Simulation summary

Calculations on Li2TlAsI6 (R-3, rhombohedral) with evGW0@PBEsol yield a calculated VBM–CBM gap of 3.04 eV. With DFT-r2SCAN, we obtain for rutile GeO2 (P42/mnm) (-0.8% uniaxial strain along [001]) a calculated VBM–CBM gap of 2.49 eV. Experimentally, unstrained GeO2 (rutile, P42/mnm) has a band gap of 4.68 eV. With HSE06+D3(BJ), we obtain for vanadium(V) fluoride (Cc, monoclinic) (under 1.5 GPa) a calculated VBM–CBM gap of 5.43 eV. With rVV10, we obtain for Sn3VS7Te (P3m1, trigonal) a calculated VBM–CBM gap of 0.00 eV. With DD-RSH-CAM+SOC, we obtain for RbScTe2 (R-3m) (+1% uniaxial strain along [1-100], other dimensions held) a calculated VBM–CBM gap of 1.71 eV. With DFT-HSE06, we obtain for Cs2LiAlCl6 (Fm-3m, cubic) (biaxially strained by +2.25% in the (111) plane) a calculated VBM–CBM gap of 5.25 eV. With B3LYP, we obtain for BeCd4Te5 (I-4, tetragonal) (under 2 GPa) a calculated VBM–CBM gap of 2.33 eV. Calculations on Hf2ZrS6 (Cm) (+1% uniaxial strain along [100]) with AM05 yield a calculated VBM–CBM gap of 0.95 eV.